DFT results

HSE06, as a correction to r2SCAN predicts that chalcopyrite CaGeN2 (110) has a HSE06 ionisation potential (IP) of 4.95 eV and an electron affinity χ calculated with HSE06 of 0.95 eV.